Simulation summary

BaPtAs (0 0 1) (P2₁3) (13.4 Å thick) was studied in DFT (PBEsol), where its workfunction equals 3.3 eV.

WMoGe₂Si₂ (0 1 0) (Cmmm) (12.1 Å thick) was studied in DFT (PBE), where its average nearest-neighbor distance ⟨dNN⟩ equals 2.592 angstrom, its film thickness (nucleus to nucleus) equals 11.31 angstrom and its shortest interatomic distance equals 2.415 angstrom.

delta-titanium nitride (0 0 1) (10.6 Å thick) was studied in DFT (PBEsol) (remark: doubtful: it includes the strain energy of another functional's geometry), where its surface energy σ equals 1.6 J m⁻².

Within DFT (PBE), IrPtGe₂ (1 0 0) (Pmn2₁) (5.5 Å thick) (remark: doubtful: it includes the strain energy of another functional's geometry) is found to have a surface energy σ of 1.5 J m⁻².

TiZr (Pmmn) was studied in DFT (PBE), where its DOS near EF (about ±0.2 eV) equals 1.122 states/eV per atom and its average band velocity magnitude at EF equals 2.562 10⁵ m/s.

Y₆O₈Cl (P1̄) (middle dopant pair) was studied in DFT (r2SCAN), where its calculated largest energy gap near the Fermi level equals 3.855 eV and its calculated energy separation between the highest filled and lowest empty states equals 0.598 eV.

RuSeTe (Pmn2₁) was studied in DFT (PBE), where its unit cell dimension a equals 3.933 angstrom, its lattice parameter b equals 5.119 angstrom, its c equals 6.241 angstrom, its density ρ equals 8.131 g cm⁻³, its average nearest-neighbor distance ⟨dNN⟩ equals 2.549 angstrom and its shortest interatomic distance equals 2.526 angstrom.

Within HSE06@PBE, MgZnTe₂ (1 1 0) (Pmc2₁) (7.8 Å thick) is found to have an ionisation energy of 6.0 eV.